Computed values

rutile TiO2 with 1 Bi for Ti and 1 Ta for Ti in 16 formula units, lowest arrangement found, stress-free, space group P1
functional: r²SCAN+rVV10
remark: not checked against measurements; the rutile cell can't hold a distortion that may lower it
effective CN of Bi atoms: 6
maximum deviation of bismuth from its ideal crystallographic position: 0.01 Å
mean bond distance around Ta: 1.984 Å
length of the shortest bond to any tantalum atom: 1.945 Å
effective CN of Ta atoms: 6
maximum deviation of tantalum from its ideal crystallographic position: 0.05 Å

TiO₂ in the rutile structure with Bi on 1 of the Ti sites and F on 1 of the O sites in 16 formula units, energetically lowest arrangement found, zero-stress geometry, Fmm2 (No. 42)
functional: r²SCAN+rVV10
remark: not checked against measurements; the rutile cell can't hold a distortion that may lower it
effective CN of Bi atoms: 6
maximum deviation of bismuth from its ideal crystallographic position: 0.04 Å
maximum deviation of oxygen from its ideal crystallographic position: 0.31 Å
maximum deviation of fluorine from its ideal crystallographic position: 0.10 Å